H2O on Si-terminated CoSi2(111) with 10.8 O atoms per nm² preadsorbed, slab cell with a surface area of 1.12 nm²
functional: rev-vdW-DF2
remark: this method missed its lab check on clean surfaces; the surface itself rearranges; the layer rearranges into a lower form than its reference; the layer has a lower arrangement that the search missed; may include a further rebuilding of the surface
Ead (negative = bound): -0.79 eV
weakening of adsorption relative to the clean surface (positive if weaker): -0.45 eV

adsorbed AlH2(CH3) on the Al-terminated γ-TiAl(110) surface
functional: rev-vdW-DF2
zero-point energy change on adsorption (ΔZPE): 0.05 eV
q_Bader(ads): -1.16 e
change in work function due to adsorption of one adsorbate per 1.37 nm²: -0.02 eV
top harmonic vibrational frequency of the adsorbed species: 3010 cm^-1

amorphous SiO2 film surface with an areal OH density of 4.1/nm², reaction O-H* + Hf(OiPr)4 → O-Hf(OiPr)3* + iPrOH (Hf(OiPr)4 = tetraisopropoxohafnium) at a full inhibitor layer of acetic acid (bound by AcOH + OH* → C2H3O2* + H2O; 3.4 per nm²), less one molecule per cell,, 1.45 nm² surface unit cell, gas-phase pressure of 10 Pa
functional: transition-state theory on HSE06-D3(BJ)//r2SCAN+rVV10
remark: not checked against measurements; an unconfirmed saddle; one patch of a glass that a learned potential made; the separated products may be too high; the slab has a lower form; with estimated vibrations
log10 of the net rate per site in s⁻¹ at 150 °C, for this reaction in the absence of competing ones: 4.1
log10 of the net rate per site in s⁻¹ at 250 °C, for this reaction in the absence of competing ones: 4.0
log10 of the net rate per site in s⁻¹ at 350 °C, for this reaction in the absence of competing ones: 3.4

the reaction SiBr3Cl* → SiBr3* + Cl* on Si-terminated TaSi2(10-12)
functional: optB88-vdW//rev-vdW-DF2
remark: the same calculation in rev-vdW-DF2 missed its lab check; only an estimate, as no saddle converged
barrier height from the adsorbed reactant to the transition state: 0.69 eV
transition-state energy relative to the gas-phase reactant: 0.06 eV